Calculated properties

With r²SCAN, we obtain for PdSn₃/O-terminated diamond(110) an interface energy of 1.01 J/m². Calculations on WIr/c-BN(110) with r²SCAN yield an interface energy of 4.29 J/m². Calculations on Sn/N-terminated diamond(100) with r²SCAN yield an interface energy of 3.61 J/m². Calculations on HfH2 on ZnO(10-10) with r²SCAN yield an interface energy of -3.42 J/m². Calculations on AuSn/4H-SiC(0001̄) with r²SCAN yield an interface energy of 1.60 J/m². With r²SCAN, we obtain for TiRu/InGaAs₂(001) an interface energy of 1.03 J/m². With r²SCAN, we obtain for Sc/BeTe(001) an interface energy of -1.73 J/m². Calculations on ScB12 on AlN(10-10) with r²SCAN yield an interface energy of 2.44 J/m². With r²SCAN, we obtain for Be₅Au/α-Ga₂O₃(0001) an interface energy of -4.37 J/m². With r²SCAN, we obtain for ErSi/Si(100), with segregated Pt an interface energy of 0.54 J/m². Calculations on Dy on SiGe(110) with r²SCAN yield an interface energy of -1.94 J/m². Calculations on ZrSi2 on Si(001), with segregated Er with r²SCAN yield an interface energy of 0.42 J/m². Calculations on VSi₂/Si(100), with segregated Mo with r²SCAN yield an interface energy of 1.42 J/m². With r²SCAN, we obtain for TiIr₃/6H-SiC(0001̄) an interface energy of 1.12 J/m². With r²SCAN, we obtain for CaSi/3C-SiC(100) an interface energy of 1.82 J/m². With r²SCAN, we obtain for ReSi/O-terminated diamond(110) an interface energy of -1.27 J/m².